DFT results

r2SCAN (VASP) gives H_i at the (111) ESF in cubic GaAs (F$\bar{4}$3m, #216) (charge state +1) (remark: not checked against measurements; uncertain by about 0.005 eV from the potential step across the fault) an energy of segregation from the guest's lower-energy side of the polar fault to its preferred site within or next to the fault (negative when bound) of -0.055 eV. r2SCAN meta-GGA predicts that P on Ir's site at the coherent twin boundary on (111) in Ir (Fm-3m) (remark: not checked against measurements; a lower structure may be missing) has an E$_{seg}$ at the site nearest the fault plane, negative for binding of -0.148 eV.